Calculated properties

Crystal & Symmetry & Case & Theory & Remark & Result \\
\hline
FePt3Pd8 & P2/m & - & DFT-PBEsol & - & calculated density 14.30 g/cm3; average nearest-neighbor distance ⟨d$_{NN}$⟩ 2.696 Å; lattice constant a 5.472 Å; b 3.859 Å; lattice constant c 8.646 Å; β (conventional cell) 108.3 deg \\
CoIn$_2$TiO$_6$ & R3, no. 146 & - & DFT-PBEsol & - & volume per atom 11.3 Å³ per atom \\
NaLuTe2 & R-3m & - & TASK & - & effective mass of electrons 0.45 m₀ \\
ordered Ta$_{0.5}$Nb$_{0.5}$Mo$_6$ & R$\bar{3}$, no. 148 & ε$_{biax}$ = +1.5% in the (0001) plane & DFT-r2SCAN & - & lattice constant a 12.03 Å; lattice constant c 5.424 Å; calculated density 10.45 g/cm3; average nearest-neighbor distance ⟨d$_{NN}$⟩ 2.707 Å; d$_{min}$(Ta–first shell) 2.712 Å; maximum first-shell Ta–neighbour separation r$_{max}$ 2.796 Å \\
Hg$_3$Cu$_7$ & C2/m, no. 12 & - & DFT-r2SCAN & - & volume per atom 14.4 Å³ per atom \\
PdNi$_7$ & P$\bar{6}$m2, no. 187 & - & EAM (force field) & - & frequency of the lowest Γ-point optical mode (negative values denote imaginary frequencies) 114.2 cm⁻¹ \\
Ge$_2$TeSe$_6$ & P$\bar{3}$1m, no. 162 & - & r²SCAN+D3(BJ) & - & formation energy -0.10 eV atom⁻¹ \\
ordered MgSe$_{0.125}$Te$_{0.875}$ & Pmm2, no. 25 & - & DFT-HSE06 & - & calculated lowest direct band-gap energy E$_{dir}$ 3.004 eV \\
CaAgBi & P$\bar{6}$m2, no. 187 & - & PET-OMat-S (machine-learned potential) & without LO-TO splitting & highest optical phonon frequency at Γ 163 cm⁻¹ \\
half-Heusler TiNiPb & - & - & r²SCAN0 & - & calculated energy band gap 1.15 eV \\
Sn$_2$PtS$_6$ & C2/m, no. 12 & -1.5% equibiaxial strain in (001), other strain components zero & optPBE-vdW & - & strain energy 3.568 meV atom⁻¹; mean in-plane stress σ$_∥$ (positive = tensile) -1.590 GPa \\
FeSnAl & I4mm, no. 107 & - & DFT-HSE06 & - & total magnetic moment per atom 0.39 Bohr magnetons per atom \\
GeCl$_4$ & C2/c, no. 15 & - & HSE06+D3 & doubtful & hole conductivity effective mass (directional harmonic mean) 5.428 m₀ \\
Mn$_2$FeGe & P4/mmm, no. 123 & - & MACE-MPA-0 (machine-learned potential) & - & frequency of the lowest Γ-point optical mode (negative values denote imaginary frequencies) 127.8 cm⁻¹ \\
LaAlGa$_2$O$_6$ & R$\bar{3}$, no. 148 & - & DFT-r2SCAN & - & formation energy -2.81 eV atom⁻¹ \\
Sc$_3$Fe$_2$Cu & P4/mmm, no. 123 & - & DFT-PBEsol & - & DOS near E$_F$ (about ±0.2 eV) 0.913 states/eV per atom \\